DFT results

ordered InP0.6Sb0.4(100) surface (space group Imm2), 4.3-Å-thick slab / DFT-r2SCAN / surface energy per unit area 0.45 J/m^2
ThSc3 (space group Pm-3m) / PET-MAD-S 1.6 (machine-learned potential) / incompressibility 56 GPa
In3GaN4 (space group P63mc), neutral O interstitial, 32-atom cell / HSE06@PBE / calculated maximum gap around the Fermi energy 1.396 eV / calculated E_LUMO − E_HOMO 1.396 eV
PbSbO2Br (space group I4mm) / DFT-PBE / unit-cell parameter a 3.933 Å / c-axis length 13.31 Å
SnSi2Ge3(010) surface (space group Imm2), 18.4 Å layer with hydrogen surface passivation / DFT-PBE / distance between the slab's top and bottom atomic planes, not counting H 16.55 Å / d_min (non-H atoms only) 2.414 Å
VCrSe2(10-10) surface (space group P-3m1), 12.6-Å-thick slab / DFT-PBEsol (remark: not the ground state; doubtful) / ⟨dNN⟩ 2.488 Å / slab thickness d between the centres of the outermost atoms 11.41 Å / shortest nearest-neighbor distance 2.393 Å
Fe3CoNi2Sn6 (space group Cmmm) / DFT-PBE / average bond length from Ni to its 10 closest atoms 2.649 Å
SiC (space group P-6m2), freestanding sheet, 1 monolayer / DFT-HSE06 / calculated band-gap energy 3.35 eV [measured: bulk SiC (α (mainly 6H), P63mc): band gap = 2.86 eV (298 K)]
Ta2CSe(11-20) surface (space group P-6m2), 4.8-Å-thick slab / SevenNet-0 (machine-learned potential) / surface energy per unit area 1.25 J/m^2
Cd2V2O7 (space group C2/m) / vdW-DF (remark: doubtful: it includes the strain energy of another functional's geometry) / formation enthalpy -2.17 eV per atom
SrAg2ZrTe4 (space group Cmm2), Ca substituting for Ag, 1 in 8 / DFT-PBE / mean distance between the dopant and its 4 nearest neighbours 3.145 Å / change in average atomic volume -1.820 %
C11b Hf2Cu(001) surface, 22.3-Å-thick slab / DFT-PBE / work function 3.91 eV
BiSbSeTe2 (space group Pm) / HSE06@PBE / calculated band-gap energy 0.46 eV
Sr2SnBiP2 (space group P4mm), (110) surface, 12.6 Å film / DFT-PBE / work function 3.69 eV
SiO2 (space group C2), Ga on the Si site (Ga_Si) (site 3 of 3), site fraction 1/8 / DFT-PBE / calculated maximum gap around the Fermi energy 5.175 eV / calculated E_LUMO − E_HOMO 0.000 eV [measured: undoped SiO2 (amorphous, fused silica): band gap = 9.0 eV (298 K)]
ordered CdSe0.5Te0.5(11-20) surface (space group P3m1), 9.1-Å-thick slab / DFT (LDA) / surface energy per unit area 0.36 J/m^2